Computed values

formula & case & functional & remark & thermochemical onset at 0 K [eV] \\
\hline
the gas-phase dissociative ionization e⁻ + BH3(py) → BH2(py)⁺ + H + 2 e⁻ & py: pyridine & B2GP-PLYP-D3(BJ)//ωB97X-D3(BJ) & not checked against measurements & 8.88 \\
the gas-phase dissociative ionization e⁻ + Te(SiMe3)2 → Te(SiMe3)⁺ + SiMe3 + 2 e⁻ & - & r²SCAN-D4//ωB97X-D3(BJ) & not checked against measurements & 10.67 \\
the gas-phase dissociative electron attachment e⁻ + GaMe2(OtBu) → GaMe2 + OtBu⁻ & - & ωB97M-V//ωB97X-D3(BJ) & not checked against measurements & 2.33 \\
electron-induced heterolytic cleavage GaHI → GaH⁺ + I⁻ in the gas phase & - & CCSD(T)//ωB97X-D3(BJ) & not checked against measurements & 7.16 \\
gas-phase dissociative electron attachment e⁻ + CH2C≡CH → CH2C⁻ + CH & parent molecule: propargyl radical & ωB97M-V//ωB97X-D3(BJ) & not checked against measurements & 6.20 \\
the gas-phase dissociative electron attachment e⁻ + AuCl(CNMe) → AuCl + CNMe⁻ (as loosely held pieces) & CNMe: methyl isocyanide & r²SCAN-D4//ωB97X-D3(BJ) & not checked against measurements & 3.24 \\
gas-phase ion-pair formation e⁻ + LaCl2(OiPr) → LaCl2⁺ + OiPr⁻ + e⁻ & - & B2GP-PLYP-D3(BJ)//ωB97X-D3(BJ) & not checked against measurements & 9.23 \\
gas-phase ion-pair formation e⁻ + AcOnBu → CH3CH2CH2CH2OCO⁺ + CH3⁻ + e⁻ & parent molecule: butyl acetate & B2GP-PLYP-D3(BJ)//ωB97X-D3(BJ) & not checked against measurements & 10.73 \\
F⁻ production by DEA to gas-phase TaF$_{3}$(OH) with TaF$_{2}$(OH) as the neutral fragment & - & PBE0-D3(BJ)//ωB97X-D3(BJ) & not checked against measurements & 2.53 \\
gas-phase dissociative electron attachment e⁻ + YCl3(OMe2) → YCl2(OMe2)⁻ (as loosely held pieces) + Cl & - & r²SCAN-D4//ωB97X-D3(BJ) & not checked against measurements & 5.32 \\
gas-phase dissociative electron attachment e⁻ + HfCpF3 → HfCpF2⁻ + F & - & r²SCAN-D4//ωB97X-D3(BJ) & not checked against measurements & 6.32 \\
electron-induced heterolytic cleavage NiF$_{3}$ → NiF$_{2}$⁺ + F⁻ in the gas phase & - & r²SCAN-D4//ωB97X-D3(BJ) & not checked against measurements & 10.89 \\
MoHCl$_{4}$ + H⁺ + 2e⁻ channel in the electron ionization of gas-phase MoH$_{2}$Cl$_{4}$ & - & r²SCAN-D4//ωB97X-D3(BJ) & not checked against measurements; the neutral has a lower form & 15.14 \\
gas-phase dissociative electron attachment e⁻ + iPrCpH → C5H5 (SMILES [C]1=CC=CC1) + iPr⁻ & parent molecule: 1-isopropylcyclopentadiene & ωB97M-V//ωB97X-D3(BJ) & not checked against measurements & 4.76 \\
Cl⁻ production by DEA to gas-phase TeCl(NCO) with Te(NCO) as the neutral fragment & - & PBE0-D3(BJ)//ωB97X-D3(BJ) & not checked against measurements & -0.94 \\
gas-phase dissociative ionization e⁻ + Ir(EtCp)(CO)2 → Ir(EtCp)(CO) + CO⁺ + 2 e⁻ & - & r²SCAN-D4//ωB97X-D3(BJ) & not checked against measurements; a ground state's spin is unsure & 16.93 \\
the gas-phase dissociative ionization e⁻ + Ru(C2H4)(CO)3 → Ru(CO)3 + C2H4⁺ + 2 e⁻ & - & ωB97M-V//ωB97X-D3(BJ) & not checked against measurements & 11.67 \\
Cl⁻ production by DEA to gas-phase ZrOCl with ZrO as the neutral fragment & - & r²SCAN-D4//ωB97X-D3(BJ) & not checked against measurements; a ground state's spin is unsure & 1.39 \\
the gas-phase dissociative ionization e⁻ + pyrazine → C4H3N2 (SMILES [c]1cnccn1) + H⁺ + 2 e⁻ & - & CCSD(T)//ωB97X-D3(BJ) & - & 18.19 \\
the gas-phase dissociative electron attachment e⁻ + C2HF → C2H + F⁻ & parent molecule: fluoroacetylene & r²SCAN-D4//ωB97X-D3(BJ) & not checked against measurements & 2.25 \\
dissociative electron attachment to gas-phase FeI yielding I⁻ and Fe & - & CCSD(T)//ωB97X-D3(BJ) & not checked against measurements; a ground state's spin is unsure & -0.85 \\
the gas-phase dissociative electron attachment e⁻ + ZrCpMe2 → ZrCpMe + CH3⁻ & - & PBE0-D3(BJ)//ωB97X-D3(BJ) & not checked against measurements & 2.97 \\
the gas-phase dissociative electron attachment e⁻ + SnMe3Br → SnMe3 + Br⁻ & - & CCSD(T)//ωB97X-D3(BJ) & not checked against measurements & 0.45 \\
gas-phase electron-impact dissociative ionization Nb(OH) + e⁻ → OH⁺ + Nb + 2e⁻ & - & r²SCAN-D4//ωB97X-D3(BJ) & not checked against measurements & 17.64 \\
electron-induced heterolytic cleavage PtO$_{3}$ → PtO$_{2}$⁺ + O⁻ in the gas phase & - & CCSD(T)//ωB97X-D3(BJ) & not checked against measurements; some of this molecule's thresholds have a large triples correction & 12.71 \\
gas-phase reaction e + Fe(CO)$_{2}$(NO) → CO⁺ + Fe(CO)(NO) + 2e & - & PBE0-D3(BJ)//ωB97X-D3(BJ) & not checked against measurements & 15.32 \\
gas-phase reaction e + Ni(CO)$_{3}$(N$_{2}$) → CO⁺ + Ni(CO)$_{2}$(N$_{2}$) + 2e & - & B2GP-PLYP-D3(BJ)//ωB97X-D3(BJ) & not checked against measurements & 15.54 \\
gas-phase dissociative ionization e⁻ + TeCl(OiPr) → Te(OiPr) + Cl⁺ + 2 e⁻ & - & PBE0-D3(BJ)//ωB97X-D3(BJ) & not checked against measurements & 15.73 \\
gas-phase dissociative electron attachment e⁻ + Ti(OiPr)2 → Ti(OiPr) + OiPr⁻ & - & ωB97M-V//ωB97X-D3(BJ) & not checked against measurements; a ground state's spin is unsure & 3.24 \\
Zn(NH$_{2}$) + H⁺ + 2e⁻ channel in the electron ionization of gas-phase ZnH(NH$_{2}$) & - & r²SCAN-D4//ωB97X-D3(BJ) & not checked against measurements & 17.00 \\
gas-phase ion-pair formation e⁻ + B(tBu)Cl2 → B(tBu)Cl⁺ + Cl⁻ + e⁻ & - & B2GP-PLYP-D3(BJ)//ωB97X-D3(BJ) & not checked against measurements & 7.98 \\
dissociative electron attachment to gas-phase ZrF$_{2}$(NH$_{2}$) yielding ZrF(NH$_{2}$)⁻ + F & - & PBE0-D3(BJ)//ωB97X-D3(BJ) & not checked against measurements & 6.22 \\